formula  symmetry  expt.  functional  E_form [eV per atom]
GaP (gallium phosphide)  Pa-3  GaP (zincblende, F-43m): formation enthalpy -100.2 kJ/mol (298 K)  PET-MAD-S 1.6 (machine-learned potential)  -0.3